DFT results

r2SCAN+rVV10 shifted to the HSE06 gap predicts that V2OF8 (P2/c, monoclinic) has a refractive index approximately perpendicular to (001) at a wavelength of 589 nm of 1.80, a nb(589 nm) of 1.85 and a refractive index for 589 nm light polarised at an angle of 3° to the a-axis of 1.93.
r2SCAN shifted to the HSE06 gap gives Sr2NpPuO6 (P21/c, monoclinic) a refractive index along c* at a wavelength of 589 nm of 2.19, an index of refraction along a at a wavelength of 589 nm of 2.26 and a nb(589 nm) of 2.29.
r2SCAN+U shifted to the HSE06 gap gives Cs2TlFeO4 (I-4, tetragonal) an ordinary refractive index at 589 nm of 2.13 and a nc(589 nm) of 2.06.
r2SCAN shifted to the HSE06 gap gives K3Na(SeO4)2 (C2/c) an index of refraction along a at a wavelength of 589 nm of 1.61, a nb(589 nm) of 1.61 and a nc(589 nm) of 1.63.
r2SCAN+rVV10 shifted to the HSE06 gap gives Sr3SnSe4 (Pmm2, orthorhombic) an index of refraction along a at a wavelength of 589 nm of 3.25, a nb(589 nm) of 2.78 and a nc(589 nm) of 3.16.
r2SCAN shifted to the HSE06 gap gives Sr3CuIrO6 (C2/c, monoclinic) a nb(589 nm) of 2.17, a principal refractive index at 589 nm (axis inclined 37° to c) of 2.18 and a refractive index for 589 nm light polarised at an angle of 38° to the a-axis of 3.26.
r2SCAN shifted to the HSE06 gap predicts that LiY4CuO8 (Cmmm, orthorhombic) has an index of refraction along a at a wavelength of 589 nm of 2.27, a nb(589 nm) of 1.93 and a nc(589 nm) of 2.27.
r2SCAN shifted to the HSE06 gap predicts that KAc2TaO6 (C2/m, monoclinic) has a principal refractive index at 589 nm (axis inclined 34° to c) of 1.92, a nb(589 nm) of 1.93 and a refractive index for 589 nm light polarised at an angle of 17° to the a-axis of 1.94.
r2SCAN shifted to the HSE06 gap predicts that NaBiCu2F8 (I422) has an ordinary refractive index at 589 nm of 1.59 and a nc(589 nm) of 1.63.
r2SCAN+rVV10 shifted to the HSE06 gap predicts that Hg2SBrCl (C2/m) has a principal refractive index at 589 nm (axis inclined 24° to c) of 2.19, a refractive index for 589 nm light polarised at an angle of 45° to the a-axis of 2.45 and a nb(589 nm) of 2.50.
r2SCAN+rVV10 shifted to the HSE06 gap gives Cs3KTl2H6 (P-3m1) an ordinary refractive index at 589 nm of 2.27 and a nc(589 nm) of 2.22.
r2SCAN shifted to the HSE06 gap gives RbPb2P5O15 (Pc) an index of refraction along a at a wavelength of 589 nm of 1.72, a nb(589 nm) of 1.73 and a refractive index along c* at a wavelength of 589 nm of 1.73.
r2SCAN+rVV10 shifted to the HSE06 gap predicts that H3S2 (P1) has a refractive index for 589 nm light polarised at an angle of 21° to the a-axis of 1.77, a principal refractive index at 589 nm (axis inclined 30° to c) of 1.83 and a n (λ = 589 nm, E at 45° to b) of 2.03.
r2SCAN+rVV10 shifted to the HSE06 gap gives C21H16O (P-1, triclinic) a n (λ = 589 nm, E at 26° to b) of 1.65, a principal refractive index at 589 nm (axis inclined 7° to c) of 2.02 and a refractive index for 589 nm light polarised at an angle of 32° to the a-axis of 2.22.
r2SCAN+rVV10 shifted to the HSE06 gap gives KGdMnSe3 (Cmcm, orthorhombic) an index of refraction along a at a wavelength of 589 nm of 2.52, a nb(589 nm) of 2.29 and a nc(589 nm) of 2.55.
r2SCAN+rVV10 shifted to the HSE06 gap gives C9H13N3O5 (P21, monoclinic) a nb(589 nm) of 1.60, a refractive index for 589 nm light polarised at an angle of 20° to the a-axis of 1.68 and a principal refractive index at 589 nm (axis inclined 24° to c) of 1.71.
r2SCAN+rVV10 shifted to the HSE06 gap gives In2SBr (C2/m) a nb(589 nm) of 2.83, a refractive index for 589 nm light polarised at an angle of 44° to the a-axis of 2.88 and a principal refractive index at 589 nm (axis inclined 39° to c) of 3.43.
r2SCAN+rVV10 shifted to the HSE06 gap predicts that AuIn5Se8 (P-42m, tetragonal) has an ordinary refractive index at 589 nm of 2.95 and a nc(589 nm) of 3.09.
r2SCAN+rVV10 shifted to the HSE06 gap predicts that BaPb2Se3 (Immm) has an index of refraction along a at a wavelength of 589 nm of 3.74, a nb(589 nm) of 5.03 and a nc(589 nm) of 3.71.
r2SCAN shifted to the HSE06 gap predicts that La2OS2 (Ibam, orthorhombic) has an index of refraction along a at a wavelength of 589 nm of 2.47, a nb(589 nm) of 2.58 and a nc(589 nm) of 2.49.
r2SCAN shifted to the HSE06 gap gives TlSrGaF6 (P312) an ordinary refractive index at 589 nm of 1.54 and a nc(589 nm) of 1.52.
r2SCAN shifted to the HSE06 gap predicts that calcium thioaluminate (Pnma, orthorhombic) has an index of refraction along a at a wavelength of 589 nm of 2.22, a nb(589 nm) of 2.25 and a nc(589 nm) of 2.28.
r2SCAN+rVV10 shifted to the HSE06 gap predicts that Sr2ZnSbAs (Cmc21, orthorhombic) has an index of refraction along a at a wavelength of 589 nm of 4.18, a nb(589 nm) of 3.66 and a nc(589 nm) of 3.74.
r2SCAN shifted to the HSE06 gap predicts that LiRuF6 (R-3, rhombohedral) has an ordinary refractive index at 589 nm of 1.74 and a nc(589 nm) of 1.75.